Calculated properties

Within r²SCAN, Sc on B's site in Al7BN8 (Cm) (an ordered alloy) (remark: this charge state isn't settled; may be far off, from a poor partition) is found to have a Q_Bader(Sc), q = -2 of 1.88 e.